Computed values

1. coincidence interface of Cu(111) with O-terminated α-Al2O3(0001), 13:4 coincidence cell, rotation angle 13.9°, Al2O3 strained by -4.2% and -4.2%: r2SCAN (remark: an idealized interface; the partner is strained, as a thick film wouldn't be) lowest formation energy of an interfacial Cu vacancy (against bulk Cu) 0.09 eV, lowest formation energy of an interfacial Cu interstitial (against bulk Cu) 0.33 eV
2. coincidence interface of Cu(111) with O-terminated α-quartz SiO2(0001), 4:1 coincidence cell, rotation angle 0°, SiO2 strained by 2.8% and 2.8%: r2SCAN (remark: an idealized interface; the clean interface may be only metastable) lowest formation energy of an interfacial Cu vacancy (against bulk Cu) 0.26 eV, lowest formation energy of an interfacial Cu interstitial (against bulk Cu) 0.56 eV